{"compound": "Al3BAs4", "space_group": "R3m", "method": "DFT-r2SCAN", "hole effective mass (harmonic mean over directions) [m₀]": 0.212}
{"compound": "C6H4IN3", "space_group": "Fdd2", "method": "rVV10", "hole effective mass (harmonic mean over directions) [m₀]": 1.984}
{"compound": "C7H4NiO2S7", "space_group": "C2/c", "system": "at a pressure of 4 GPa", "method": "TASK", "hole effective mass (harmonic mean over directions) [m₀]": 3.238}
{"compound": "In4GaYN6", "space_group": "P3", "method": "DFT-r2SCAN", "hole effective mass (harmonic mean over directions) [m₀]": 1.357}
{"compound": "Na3AsS4", "space_group": "I-42m", "method": "DFT-r2SCAN", "hole effective mass (harmonic mean over directions) [m₀]": 1.887}
{"compound": "Cd6S5Se", "space_group": "R3m", "method": "DFT-r2SCAN", "hole effective mass (harmonic mean over directions) [m₀]": 0.433}
{"compound": "CuFeBr2I2", "space_group": "P1", "system": "(010) in-plane biaxial strain of +1%", "method": "DFT-PBEsol", "hole effective mass (harmonic mean over directions) [m₀]": 1.194, "maximum site-projected spin moment [μ_B]": 3.472, "E_strain [meV per atom]": 0.393, "mean in-plane stress (negative in compression) [GPa]": 0.197}
{"compound": "BaMg2P2O8", "space_group": "P-3", "system": "(0001) in-plane biaxial strain of -1%", "method": "DFT-PBEsol", "remark": "doubtful", "hole effective mass (harmonic mean over directions) [m₀]": 5.325}
{"compound": "C8H7BrO2", "space_group": "P-1", "system": "at a pressure of 4 GPa", "method": "DFT (LDA)", "remark": "doubtful", "hole effective mass (harmonic mean over directions) [m₀]": 2.088}
{"compound": "Mg2C3", "space_group": "Pnnm", "system": "(001) in-plane biaxial strain of +1%", "method": "LMBJ", "remark": "doubtful", "hole effective mass (harmonic mean over directions) [m₀]": 1.394}
{"compound": "CO2 phase III", "method": "r2SCAN+rVV10", "hole effective mass (harmonic mean over directions) [m₀]": 3.178}
{"compound": "BiSF", "space_group": "P63mc", "system": "fixed BiSeF cell", "method": "GLLB-SC", "hole effective mass (harmonic mean over directions) [m₀]": 0.905}